DFT results

HISS predicts that a peroxide defect formed by hole self-trapping (charge state +2) in low-density a-InGaZnO4 (4.75 g/cm³) (in a few-Å radius around an O site at the VB edge (original nearest neighbors Zn 1.87 Å, In 2.08 Å, In 2.10 Å), E_F at the CB edge, perfect film as reference) (remark: a learned potential made the glass; not checked against measurements, and a related check on crystals missed; one site in one model) has a ΔE_f (charge +2) of 4.50 eV.
RPBE//rev-vdW-DF2 predicts that CH3C(O)NC adsorbed on Ru(10-15) (remark: the same calculation in rev-vdW-DF2 missed its lab check) has a formation energy with CH4(g), NH3(g), H2O(g) and H2(g) as reference species of 4.17 eV.
RPBE//rev-vdW-DF2 gives HCO(ads) on CH2CHCH2-precovered Rh(111) with a CH2CHCH2 areal density of 3.0 × 10^14 cm⁻² (supercell area of 1.01 nm²) (remark: the same calculation in rev-vdW-DF2 missed its lab check on clean surfaces) a ΔE_form with CH4, H2O and H2 gases as the energy reference of 2.14 eV.
rev-vdW-DF2 gives the CH2C(O)CHC(CH)O adsorbate on Mo(321) (remark: this method missed its lab check) a ΔE_form with CH4, H2O and H2 gases as the energy reference of 2.46 eV.
RPBE//rev-vdW-DF2 gives Mo/N-terminated β-Mo2N(001) with adsorbed Mo(NH2)(HF)F5 (remark: the same calculation in rev-vdW-DF2 missed its lab check; some starts fell apart, so it may be short-lived) a ΔE_f [Mo(s), HF(g), NH3(g), H2(g) reference] of -3.73 eV.
rev-vdW-DF2 predicts that the CHF2 adsorbate on Ir(211) (remark: this method missed its lab check) has a ΔE_form with HF, CH4 and H2 gases as the energy reference of 1.32 eV.
HSE06 gives F interstitial in amorphous In-Ga-Zn-O (In:Ga:Zn = 1:3:2) (site where it relaxes to a fluoride ion in the -1 charge state, F coordinated to Ga (1.93 Å) and Zn (2.34 Å), Fermi level at the CBM, relative to ½F2) (remark: a learned potential made the glass; not checked against measurements; one site in one model) a ΔE_f (charge -1) of -3.57 eV.
RPBE//rev-vdW-DF2 gives AlH adsorbed on the Al/Ir-terminated IrAl(110) surface (remark: the same calculation in rev-vdW-DF2 missed its lab check; some starts fell apart, so it may be short-lived) a formation energy relative to Al(s) and H2(g) of -1.21 eV.